{"compound": "GaN", "system": "germanium dopant on a gallium site neighboring a lithium dopant on a gallium site, in its lowest form at each charge", "method": "r²SCAN", "remark": "not checked against measurements", "relaxation volume in charge state 0 [Å3]": 0.5, "formation energy sensitivity to equibiaxial tensile strain in the (001) plane for the defect with charge 0, ∂E_form/∂ε [meV/%]": -47, "strain derivative of the defect formation energy for uniaxial stress along [100] (tensile strain positive), charge state 0, minimum over defect orientations [meV/%]": -19, "strain sensitivity of the defect formation energy under [100] uniaxial tensile stress, signed maximum over orientations (q = 0) [meV/%]": -14}
{"compound": "monoclinic HfO₂", "space_group": "P2₁/c", "system": "niobium dopant on a hafnium site neighboring nitrogen in an interstitial position, in its lowest form at each charge", "method": "HSE06", "remark": "not checked against measurements", "relaxation volume ΔV_rel of the +2 charge state, Fermi energy at the valence band edge [Å3]": 0.3, "charge-state +2 relaxation volume, Fermi level pinned to the conduction band edge [Å3]": 0.4, "sensitivity of the defect formation energy to biaxial tensile strain in the (001) plane, charge state +2, electron chemical potential at the VBM [meV/%]": -17, "rate of change of formation energy with axial tensile strain, stress applied along [100] only, charge +2, electron chemical potential at the valence band maximum [meV/%]": 61}
{"compound": "4H-SiC", "system": "carbon antisite on the silicon site neighboring a silicon vacancy defect, in its lowest form at each charge", "method": "HSE06", "remark": "the spin is unsure; not checked against measurements", "relaxation volume in charge state 0 [Å3]": -6.7, "formation energy sensitivity to equibiaxial tensile strain in the (001) plane for the defect with charge 0, ∂E_form/∂ε [meV/%]": 181, "strain derivative of the defect formation energy for uniaxial stress along [100] (tensile strain positive), charge state 0, minimum over defect orientations [meV/%]": 54, "strain sensitivity of the defect formation energy under [100] uniaxial tensile stress, signed maximum over orientations (q = 0) [meV/%]": 80}
{"compound": "α-Al2O3", "space_group": "R-3c", "system": "C on Al's site next to La on Al's site, in its lowest form at each charge", "method": "DD-r²SCAN", "remark": "not checked against measurements", "relaxation volume in charge state 0 [Å3]": 19.7}